{"compound": "non-crystalline InGaZnO4 formed by cooling at 270 kelvin per picosecond", "system": "O atom (bonded to 1 In, 1 Ga and 2 Zn at 1.91 to 2.29 Å), defect-free quenched configuration #8", "method": "HSE06 on r²SCAN geometries", "remark": "such values missed their lab check; a learned potential made the glass", "NQCC C_Q for ¹⁷O [MHz]": -4.44}